Simulation summary

| compound | system | functional | remark | O K-edge onset energy (σ = 0.25 Mb) [eV] | center of gravity of the O K-edge absorption from 528 to 548 eV [eV] | oxygen K-edge absorption peak energy (1st of 3 peaks) [eV] | O K-edge XAS peak position (peak 2 of 3) [eV] | position of the 3rd of 3 oxygen K-edge X-ray absorption peaks [eV] |
|---|---|---|---|---|---|---|---|---|
| InGaZnO4 quenched into the amorphous state at 270 K ps⁻¹ | O atom (of a hydroxyl; neighbours Ga at 2.06 Å (which has 5 O), Zn at 2.14 Å (5 O), In at 2.17 Å (6 O); H at 0.964 Å; 0.96 Å from the defect) at interstitial H (charge +1; as a hydroxyl; nearest metals Ga at 2.3 Å, In at 2.5 Å, Ga at 2.5 Å, Zn at 2.6 Å and Ga at 2.7 Å), 1 eV broadening, energy scale calibrated to ZnO's measured peak | r2SCAN with half a core hole | such values missed their lab check; a learned potential made the glass | 534.02 | 540.35 | 536.3 | 540.9 | 544.5 |